Calculations on tetragonal AlCu$_3$Ir$_4$ in I4/mmm with DFT (r2SCAN) yield a single-crystal elastic constant C33 of 306.4 GPa, a single-crystal elastic constant C44 of 153.5 GPa, a ν$_{VRH}$ of 0.342, a speed of sound (longitudinal, polycrystalline) of 4.905 km/s, a shear sound speed (polycrystalline) of 2.402 km/s and a Debye temperature Θ$_D$ from the average sound velocity of 341.3 K.